DFT results

| crystal | case | functional | remark | result |
|---|---|---|---|---|
| a-HfO2 with a surface OH coverage of 6.7 per nm² | reaction O-H* + HfCp(NMe2)3 → O-Hf(C5H5)(NMe2)2* + HNMe2 (HfCp(NMe2)3 = (cyclopentadienyl)tris(dimethylamido)hafnium) at a full inhibitor layer of octylphosphonic acid (bound by OctPO3H2 + OH* → PC8H17O3* + H* + H2O; 5.0 per nm²), 1.19 nm² cell, gas at 10 Pa | transition-state theory on optB88-vdW//r2SCAN+rVV10 | not checked against measurements; a structure isn't fully relaxed; from a constrained structure, not a true saddle; one patch of a glass that a learned potential made; the reference layer relaxed to a lower form; with estimated vibrations | lg(k/s⁻¹) for the reaction starting from the adsorbed state, 250 °C -170.7 |
| a-SiO2 with a surface OH coverage of 4.1 per nm² | reaction O-H* + AlH3(NMe3) → O-AlH2(NMe3)* + H2 (AlH3(NMe3) = trihydrido(trimethylamine)aluminium) at a full inhibitor layer of (dimethylamino)trimethylsilane (bound by SiMe3(NMe2) + H* → SiC3H9* + C2H7N; 2.8 per nm²), 1.45 nm² cell, gas at 10 Pa | transition-state theory on optB88-vdW//r2SCAN+rVV10 | not checked against measurements; one patch of a glass that a learned potential made; the slab has a lower form; with estimated vibrations | log10(r_net / s⁻¹) per site at 150 °C, competing reactions neglected -8.3; log10(r_net / s⁻¹) per site at 250 °C, competing reactions neglected -6.9; log10(r_net / s⁻¹) per site at 350 °C, competing reactions neglected -5.9 |